Computed values

- La4As3N in Pm-3m: PBEsol+D3(BJ) (remark: doubtful: it includes the strain energy of another functional's geometry) excess enthalpy over a mechanical mixture of Fm-3m LaN and Fm-3m LaAs 260.1 meV atom⁻¹